First-principles data

According to B3LYP-D4/C-PCM, the aqueous cleavage of the Si-C bond of Si(OH)3-CH3 (a cluster model of a low-k organosilicate) by HF2⁻ (3 further explicit waters, etchant at 1 mol/L, associative path) (remark: this method missed its lab check; B3LYP-D4 and ωB97M-V disagree, so the saddle may be misplaced) has a Gibbs energy rise at 25 °C (between the two points that set ωB97M-V's barrier) of 179.7 kJ/mol.